When Li2CdSiSe4 (I-4, #82) (+2.4% biaxial strain in the (001) plane) is calculated with LDA, the mh* (harmonic average over directions) is 0.785 m₀.

We ran r2SCAN on HfSn3O8 (Cmmm, #65) and found that its mh* (harmonic average over directions) is 1.572 m₀.